Simulation summary

chalcopyrite As2CdGe [I-42d, tetragonal] by r²SCAN → average volume per atom 25.3 Å3/atom
Na2RbRhCl6 [R3] by r²SCAN → calculated bandgap energy 2.19 eV